| crystal | system | method | remark | ΔE_vac vs. the unmodified surface (referenced to the potential deep in the slab) [eV] |
|---|---|---|---|---|
| fluorinated anatase TiO2(101) with 5.2 terminal and 5.2 bridging F per nm², after replacement of 5.2 O per nm² by 2 F each | cell area 1.16 nm² | HSE06//r2SCAN+rVV10 | a rebuilt layer, which a real surface needn't reach | 0.02 |
| diamond(100)-(2×1), with one H on each dimer atom, after replacing 7.9 H per nm² by Cl | cell area 1.01 nm² | rev-vdW-DF2//r2SCAN+rVV10 | r2SCAN+rVV10 missed its lab check on level shifts | 2.08 |
| rearranged amorphous SiO2 with free OH groups after adsorption of 1.4 HCl/nm² | cell area 1.45 nm² | rev-vdW-DF2//r2SCAN+rVV10 | a rebuilt layer, which a real surface needn't reach; one patch of a glass that a learned potential made | -0.06 |
| initially clean rutile SnO2(110) slab after H adsorption to 1.6 H per nm² | cell area 1.29 nm² | RPBE//r2SCAN+rVV10 | electrons probably enter the slab's conduction band, so it's sensitive to the cell and method; sensitive to the slab's thickness | -1.42 |